- Hf3GeO8 (Pmmm): PBEsol formation energy -2.96 eV/atom
- cubic Na2AuSn (F-43m, No. 216): PET-MAD-S 1.6 (machine-learned potential) shear modulus (Hill average) 19.03 GPa, Young's modulus (Hill average) 49.98 GPa, elastic constant C11 60.50 GPa, elastic constant C12 36.67 GPa, elastic constant C44 26.04 GPa, Poisson's ratio (Hill average) 0.313